{"compound": "short-circuited W(110)/Hf0.5Zr0.5O2(001)/W(110) capacitor with a polar Pca2_1 film", "system": "8 cation planes thick, ordered alloy, bcc W strained to fit the film, abrupt single-domain model, polarization counted from cubic fluorite, with 1/2 F added for each outermost cation at its top interface, polarized toward the top interface", "method": "r²SCAN+rVV10", "remark": "the same calculation in HSE06 missed its lab check", "n-type SBH (polarization away from the interface) [eV]": 1.71, "electron injection barrier at the electrode to which the polarization points [eV]": 1.97, "Schottky barrier for holes ΦBp (P away from the contact) [eV]": 2.92, "EF − EV at the interface that the polarisation points towards [eV]": 2.66}
{"compound": "(111) face of platinum with one boron atom incorporated substitutionally in its first atomic layer", "system": "B relaxes off the site", "method": "rev-vdW-DF2", "remark": "this method missed its lab check on pure metals", "reaction energy of B-for-Pt substitution by BH3 gas, with 3/2 H2(g) and solid Pt as by-products [eV]": -1.02, "E_segr from a like site at 4.6 Å depth to this site (negative if exothermic) [eV]": -0.12}